First-principles data

Crystal & Space group & Theory & Bader volume averaged over Sc sites [Å^3] & Bader volume averaged over V sites [Å^3] & Bader volume averaged over Fe sites [Å^3] & Bader volume averaged over C sites [Å^3] \\
\hline
monoclinic Sc$_{2}$V$_{4}$Fe$_{3}$C$_{3}$ & C2/c & r2SCAN & 10.2 & 9.8 & 17.3 & 11.8 \\